First-principles data

| compound | symmetry | system | method | remark | maximum drift velocity of electrons [10⁷ cm/s] | field at which electrons reach 90% of their maximum velocity [kV/cm] | field at the electrons' peak velocity [kV/cm] | fall of the electrons' velocity between the field of its maximum and twice that field [%] | drift velocity of electrons at 100 kV/cm [10⁷ cm/s] | mean energy of electrons at 100 kV/cm [eV] |
|---|---|---|---|---|---|---|---|---|---|---|
| InGaSe3 | Cmc21 | bands: hse06, direction: fastest, kelvin: 300, field: 100, length: 50, height: 0.8 | ensemble Monte Carlo (on r2SCAN's valleys corrected by HSE06, with an input set by hand) | with an input chosen by hand | 1.15 | 27 | 38 | 24 | 0.74 | 0.535 |